Q: What does DFT (r2SCAN) give for a Pb3O4(1 0 0) slab in P42/mbc, no. 135?
A: The surface energy is 0.3 J/m².

Task: estimate the DFT (r2SCAN) result for Cu4KAs2 in R-3m, no. 166.
Answer: density 5.91 g/cm³, energy above competing phases -19 meV/atom, cohesive energy 3.39 eV/atom and states at Fermi level 0.27 per eV per atom

Q: What does DFT (r2SCAN) give for a Zn7Pt4La3(3 1 0) slab in C2/m, no. 12?
A: The work function is 3.6 eV.

Task: estimate the DFT (r2SCAN) result for In2IrLa in Cmcm, no. 63.
Answer: density 9.96 g/cm³, cohesive energy 4.66 eV/atom and states at Fermi level 0.46 per eV per atom

Q: What does hybrid DFT (HSE06) give for NiBaF4 in Cmc21, no. 36?
A: The energy of formation is -3.3 eV per atom.

Task: estimate the r²SCAN+rVV10, averaged at 300 K result for Ti3CaBa2O9 in P4/mmm, no. 123.
Answer: mean hole mass 2.01 mₑ

Q: What does DFT (r2SCAN) give for Nd5Ir2Bi in I4/mcm?
A: The density is 9.64 g/cm³, the energy above competing phases is 26 meV/atom and the states at Fermi level is 0.74 per eV per atom.

Task: estimate the r²SCAN+rVV10 result for MgCd3C4O12 in R-3, no. 148.
Answer: volume 11 Å³ per atom

Task: estimate the hybrid DFT (HSE06) result for MoBaSiO6 in Fddd, no. 70.
Answer: calculated band gap 4.4 eV

Q: What does RPA, on RPBE's structures give for an Au7Ag6(0001) slab in R-3m, no. 166?
A: The adsorption energy of OH in the RPA is 0.36 eV.

Q: What does DD-RSH-CAM with spin-orbit coupling give for TiZr2O6 in P42/mnm, no. 136?
A: The calculated excess of the least direct gap over the band gap by DD-RSH-CAM is 0.05 eV.

Task: estimate the HSE06 (on a learned potential's structures, which DFT didn't relax again where its forces were small, with any size correction from that potential's own relaxations, and in HSE06's lattice) result for NbTaO4 in I41/a, no. 88 (ion: Cu, by: interstitial, directions: 1).
Answer: migration barrier for interstitial Cu along the easiest path, by HSE06 0.229 eV

Q: What does r²SCAN+rVV10 give for Ti2Ge in I4/mmm, no. 139?
A: The mean surface energy of the equilibrium shape is 2.02 J/m², the share of the equilibrium shape on its main form of face is 46 %, the flatness of the equilibrium shape is 1.04, the elongation of the equilibrium shape is 1, the sphericity of the equilibrium shape is 0.94 and the formation energy of a 5 nm particle is -0.406 eV per atom.

Task: estimate the DFT (r2SCAN) result for a Ni3Si(1 1 0) slab in I-4, no. 82 (no spin).
Answer: work function 5.0 eV

Q: What does the RPA on formation and cohesion (on r²SCAN's orbitals) give for BiSn3In in P21/m, no. 11 (remark: from white Sn)?
A: The formation energy by the RPA is 0.08 eV per atom.

Task: estimate the r²SCAN+rVV10 result for Sm5CsTe8 in C2/m, no. 12.
Answer: energy of formation -1.7 eV per atom

Task: estimate the hybrid DFT (HSE06) result for Ti2HfO6 in Pbcn, no. 60.
Answer: calculated least direct gap 4.87 eV

Q: What does DFT (r2SCAN) give for HfLiSe2 in P-3m1, no. 164?
A: The volume is 20 Å³ per atom.

Task: estimate the r²SCAN+rVV10 result for In36NiTe17Se18 in P3m1, no. 156.
Answer: net moment 0.0 μB per atom

Q: What does r²SCAN+rVV10 give for Cu2ZrTe3 in C2/m?
A: The mean surface energy of the equilibrium shape is 0.464 J/m², the share of the equilibrium shape on its main form of face is 35 %, the flatness of the equilibrium shape is 1.48, the elongation of the equilibrium shape is 1.37, the sphericity of the equilibrium shape is 0.85 and the formation energy of a 5 nm particle is -0.494 eV per atom.

Task: estimate the DFT (r2SCAN) result for Cd2Au4Ca in I4/mmm, no. 139.
Answer: volume 20 Å³ per atom

Task: estimate the DFT (r2SCAN) result for a PdBaSi(2 1 0) slab in P213, no. 198.
Answer: work function 3.1 eV

Task: estimate the r²SCAN+rVV10 result for ZnCs2Te2 in Ibam, no. 72.
Answer: density 4.65 g/cm³, energy above competing phases -49 meV/atom and cohesive energy 2.73 eV/atom

Task: estimate the HSE06, as a correction to r²SCAN+rVV10 result for a ZnCu2SiSeS3(1 -1 1) slab in P1, no. 1 (remark: from the mean of two faces 0.8 eV apart; a learned potential puts a cut that couldn't be used 0.15 J/m² lower).
Answer: ionisation energy by HSE06 at the most stable face 6.82 eV and electron affinity by HSE06 4.09 eV